CrRuFe2P4 (Pm) by DFT-PBEsol -> volume per atom 11.7 Å³/atom
MgSnO₃ (Cmcm) by WC (remark: doubtful: it includes the strain energy of another functional's geometry) -> formation energy -2.03 eV atom⁻¹